Calculated properties

Within rev-vdW-DF2, solid Ba(C11H21N2)2 (C11H21N2 has SMILES CC(=CC(C)=NC(C)C)[N-]C(C)C) (molecular solid, C2/c, 2 f.u. per primitive cell, assumed isostructural with the strontium analogue) is found to have a density of 1.332 g/cm³ and a lattice constant along the unique axis of 13.933 Å.

Within r2SCAN ΔSCF on r2SCAN+rVV10 geometries, a C atom (in C4F3; bonded to F and 2 C) of reacted hexafluorobutadiene (split into C4F3 (on Si and Ti) and 3 × F (on Ti)) on bare C54-phase TiSi$_2$(001) (coverage = 0.64/nm2) (remark: its lab check passed, but had no case like this; the thin slab distorts; the surface is metastable, as it has a lower form; other products may be lower) is found to have a core-level C 1s binding energy (from the Fermi level, calibrated to one measured line) of 286.12 eV.

Within HSE06, defect complex of an oxygen vacancy and an added nitrogen atom near the a-SiO$_2$/a-InGaZnO$_4$ heterointerface (depth in a-SiO$_2$ = 0.3 Å, relative to interface 1) (remark: one site in one model; this method missed its lab check) is found to have an isotropic N-14 hyperfine coupling of the atom with the most spin (charge state +3) of 36.2 MHz.

Within rev-vdW-DF2, an ordered monolayer of the alkene C12H7F17 (Si-H* + R-CH=CH2 → Si-CH2CH2R*, R = 1H,1H,2H,2H-perfluorodecyl) on H–Si(111) (one H on each surface Si) (2.23 molecules/nm², 2 per cell) is found to have a number of gauche bonds in the tails of 0 per cell, a mean number of bonds to the surface of 1 per molecule and a mean bond length from the molecule's C to the surface's Si of 1.92 Å.

Within HSE06, a tellurium-on-oxygen substitution (TeO) in monoclinic gallium sesquioxide (O site type: 3 × Ga at mean 1.91 Å, spin polarization 0 μB at q = +4 and 1 μB at q = +3) (remark: the same atoms are lower as another defect; a lower electronic state was found; one charge is never the lowest (negative U); one vibration describes it poorly; the host also self-traps holes; from an extrapolated curve; such barriers missed their lab check, and real ones can be far lower) is found to have a Marcus capture barrier (hole capture at charge +3) of 0.00 eV.

Within ωB97M-V/SMD//B3LYP-D4, the aqueous cleavage of the Si-N bond of SiF2-NH in the ring SiF2NH(SiH2NH)2 (a cluster model of silicon nitride) by HF with H3O⁺ (3 further explicit waters, etchant at 1 mol/L, its parts already together, associative path) (remark: this method missed its lab check; rough, as its top isn't a saddle; ωB97M-V's Si-N barriers are far below those from measured etch rates) is found to have a gas-phase electronic part of the Gibbs energy barrier at 25 °C of -105.1 kJ/mol, a continuum solvation part of the Gibbs energy barrier at 25 °C of 63.0 kJ/mol, a zero-point part of the Gibbs energy barrier at 25 °C of 16.7 kJ/mol, a thermal enthalpy part of the Gibbs energy barrier at 25 °C of 2.3 kJ/mol and an entropic (-TΔS) part of the Gibbs energy barrier at 25 °C of 52.3 kJ/mol.

one adsorbed Rh atom at a B-type step (triangular microfacet) of Rh(111) with an alternating Rh–Al step edge was studied in transition-state theory on r2SCAN+rVV10 with PBEsol's prefactor (remark: this method missed its lab check on barriers; the adatom is metastable, as it's lower once it enters or rearranges the surface; the slab's magnetism may be an artefact; the added element's arrangement is assumed; the prefactor is assumed, and may be tenfold off), where its rate per path of descending the step by exchange (25 °C) equals 1.5e+10 s⁻¹ and its rate per path of descending the step by exchange (100 °C) equals 4.1e+10 s⁻¹.

Within r2SCAN, an O atom (bonded to 3 In and 1 Zn at 1.95 to 2.43 Å) in amorphous In-Ga-Zn oxide (In:Ga:Zn = 10:1:1) (defect-free, quenched sample 3) (remark: such values missed their lab check; a learned potential made the glass) is found to have a quadrupole coupling C_Q of ¹⁷O of 3.15 MHz and a field-gradient asymmetry η of 0.77.

Mo single atom + 21.8° 5/7 tilt GB (N-N bonds) in free-standing h-BN monolayer (relaxed adsorption geometry, approach from above, periodic sheet of 96 atoms) was studied in HSE06+rVV10 on r2SCAN+rVV10 geometries (remark: the cell has a second, opposite boundary), where its highest filled level relative to the vacuum (on the atom's side) equals -4.64 eV and its lowest empty level relative to the vacuum (on the atom's side) equals -1.90 eV.

Within PBEsol, w-Zn$_{0.67}$Mg$_{0.33}$O with 4.17% Sc and 2.08% compensating vacancies on the cation sublattice (zero stress, one Zn$_{29}$Mg$_{16}$Sc$_2$O$_{48}$ special quasirandom structure (SQS), single-domain) (remark: the same calculation in r2SCAN+rVV10 missed its lab check) is found to have a piezoelectric constant d31 of -9.7 pm/V and a piezoelectric constant d15 of -9.9 pm/V.

Within r2SCAN+rVV10, one Mo atom on free-standing monolayer 1T-HfS2 with one S vacancy in the upper face (where it lands from above) (remark: this method missed its lab check) is found to have a height above the sheet's mid-plane of 2.05 Å.

An In atom (with a share of the trapped electrons; neighbours O at 2.12, 2.23 and 2.30 Å; nearest metal In at 2.99 Å; 3.58 Å from the defect) at an O vacancy holding one H (charge -1; as H on metal; the missing O was bonded to 1 In, 1 Ga and 2 Zn; nearest metals Ga at 1.7 Å, Zn at 2.1 Å, In at 2.5 Å, Zn at 2.9 Å and Zn at 3.5 Å) in amorphous InGaZnO_x (In/Ga/Zn molar ratio 4/2/3) was studied in r2SCAN (remark: a learned potential made the glass; it may ionize in a larger cell; metals trap two of the electrons, and in HSE06 such forms are almost never as stable as charge +1), where its gain of s electrons in the atom's sphere (relative to the same atom without the defect) equals 0.23.

Within transition-state theory on rev-vdW-DF2//r2SCAN+rVV10, the reaction Ru(EtCp)2 → C14H17Ru* + H* (by C-H scission, on the surface's metal atoms; Ru(EtCp)2 = bis(ethylcyclopentadienyl)ruthenium) at a full inhibitor layer of ethanol (bound by EtOH → C2H5O* + ½ H2; 6.7 per nm²) on bare TiN(100) slab (1.78 nm² slab cell, gas phase at 10 Pa) (remark: not checked against measurements; no saddle was found; the products lie above the transition state; with estimated vibrations) is found to have a log10 of the reaction probability per collision (250 °C) of -23.9.

Within r2SCAN+rVV10, magnesium- and titanium-codoped wurtzite AlN, with 8.33% and 8.33% of cation sites occupied, respectively ((0001) layer biaxially strained by +3%, one Al$_{40}$Mg$_4$Ti$_4$N$_{48}$ quasirandom cell, no configurational averaging) is found to have a mean Born effective charge of N (perpendicular to c) of -2.59 e and a mean Born effective charge of N (along c) of -2.85 e.

the process H$_2$O + SiH$_2$Br(SiH$_3$) → HBr + SiH$_2$(OH)(SiH$_3$) in the aqueous phase (undissociated solutes at 1 mol L⁻¹ in pure water, no explicit solvent molecules) was studied in ωB97M-V/SMD//B3LYP-D4 (remark: checked against only a few measurements), where its Gibbs energy of reaction at 25 °C equals 11.7 kJ/mol and its electronic energy of reaction equals 27.1 kJ/mol.

Within transition-state theory on r2SCAN+rVV10, the reaction [C5H13O2Si]* + Ru(chd)(CO)3 → [C5H13O2Si]Ru(chd)(CO)2* + CO (Ru(chd)(CO)3 = tricarbonyl(1,3-cyclohexadiene)ruthenium) at a full inhibitor layer of trimethoxy(propyl)silane (bound by Si(nPr)(OMe)3 + H* → SiC5H13O2* + CH4O; 2.8 per nm²), less one molecule per cell, on amorphous SiO$_2$ film surface with an areal OH density of 4.1/nm² (1.45 nm² slab cell, gas phase at 10 Pa) (remark: not checked against measurements; an unconfirmed saddle; one patch of a glass that a learned potential made; the separated products may be too high; the slab has a lower form; with estimated vibrations) is found to have a log10 of the net rate per site in s⁻¹, ignoring competing reactions (150 °C) of -16.1, a log10 of the net rate per site in s⁻¹, ignoring competing reactions (250 °C) of -13.4 and a log10 of the net rate per site in s⁻¹, ignoring competing reactions (350 °C) of -11.5.

Potassium in an interstitial position ($\mathrm{K_{i}}$) in monoclinic hafnium(IV) oxide was studied in DD-RSH-CAM (remark: the carriers may be the host's own; a lower state may be missing; this method missed its lab check on levels), where its zero phonon line (hole capture at charge 0) equals 6.04 eV, its relaxation energy (hole capture at charge 0) equals 0.67 eV, its mean phonon energy (hole capture at charge 0) equals 70 meV, its lower bound on the Huang Rhys factor (hole capture at charge 0) equals 9.5, its classical barrier to nonradiative capture (hole capture at charge 0) equals 10.87 eV and its emission peak if radiative (hole capture at charge 0) equals 5.38 eV.

Within PBEsol ΔSCF on HSE06 geometries, a Si atom (bonded to 1 N at 1.76 Å and 3 Si at 2.35 to 2.52 Å; 1.2 Å into the Si from the interface) in a stack of nitrided SiO$_2$/Si(001) (remark: atoms' shifts narrowly missed their lab check; one small model of the interface; the frozen core made Si's shifts 12% too large in test molecules) is found to have a core-level Si 2p binding-energy shift (relative to the mean line inside the Si) of 0.72 eV, an initial-state part of the Si 2p shift (relative to the mean line inside the Si) of 0.52 eV and a final-state (screening) part of the Si 2p shift (relative to the mean line inside the Si) of 0.20 eV.

A carbon-on-zirconium substitution (CZr) in baddeleyite (zirconium(IV) oxide) (charge-neutral defect, C relaxed from the lattice site to an interstitial-like position next to a vacancy) was studied in HSE06, where its distance from C to O (the 6th nearest O among the neighbors of C and of its starting site) equals 3.27 Å, its stretching force constant between C and O (the 6th nearest O among the neighbors of C and of its starting site) equals -1.0 eV/Å², its distance from C to O (the 7th nearest O among the neighbors of C and of its starting site) equals 3.33 Å, its stretching force constant between C and O (the 7th nearest O among the neighbors of C and of its starting site) equals -0.6 eV/Å², its distance from C to O (the 8th nearest O among the neighbors of C and of its starting site) equals 3.38 Å and its stretching force constant between C and O (the 8th nearest O among the neighbors of C and of its starting site) equals -0.6 eV/Å².

atomic Si overlayer on CoSi$_2$(111), Si-terminated surface (1.12 nm² surface supercell) was studied in rev-vdW-DF2 (remark: not checked against measurements; at best metastable in rev-vdW-DF2; lies above a mixture of thinner and denser layers in rev-vdW-DF2), where its mean formation energy per adsorbate (17.0 per nm², against SiH4(g) and H2(g)) equals -0.19 eV and its mean formation energy per adsorbate (18.8 per nm², against SiH4(g) and H2(g)) equals 0.04 eV.

Gold diffusing by the vacancy mechanism in tetragonal dimolybdenum nitride (I4$_1$/amd, No. 141) (on the Mo sublattice, in a pair with one Mo vacancy) was studied in RPBE on r2SCAN geometries (remark: not checked against measurements; the host's order may not be its lowest; the perfect host can distort, which makes this less sure; the ideal crystal is unstable in this method; activation energies built on it missed their lab check), where its migration barrier (in all three dimensions) equals 3.02 eV and its top of the highest hop in which the guest moves (above the lowest guest-vacancy pair) equals 2.50 eV.

An O atom (bonded to 1 In and 2 Ga at 1.86 to 2.16 Å) in a-InGaZnO$_4$ (quenched sample no. 6, free of defects) was studied in LAK on r2SCAN geometries (remark: such values missed their lab check; a learned potential made the glass), where its quadrupole coupling C_Q of ¹⁷O equals 5.43 MHz.

the aqueous cleavage of the Zn-O bond of Zn(OH)(H2O)2-OGa(OH)2(H2O) (a cluster model of an oxide of In, Ga, Zn or Sn, such as IGZO or ITO) by oxalic acid (3 additional explicit waters, etchant concentration 1 mol/L, via initial coordination of the entering group to the metal) was studied in r2SCAN-D4/SMD//B3LYP-D4 (remark: this method missed its lab check; the change with temperature is unreliable; the metal has fewer neighbors than in many solids, so may react far more easily than its film; the metal may hold too few waters; ωB97M-V's barriers on metals are below measured ones; forms with a further bridge, which can be much lower, were left out), where its log10 of the Eyring rate per bond in s⁻¹ (80 °C, 1 mol/L of etchant) equals 8.7.

Within r2SCAN+rVV10, the reaction Si-CH3 + NH3 → Si-NH2 + CH4 of one molecule with one Si-CH3 bond in organosilicate glass (SiCOH) with one methyl group to three Si (modelled as Si30C10O55H30) (at one 1.84 Å bond picked for a low transition state, with the attacked Si bonded to 3 O and 1 C, and the leaving C to 3 H and 1 Si at angles of 107°, 113° and 114° to the bond) (remark: not checked against measurements; the glass is a bond-switching model) is found to have an energy of the molecule beside the bond before it reacts (relative to the free gas and the empty glass) of -0.07 eV.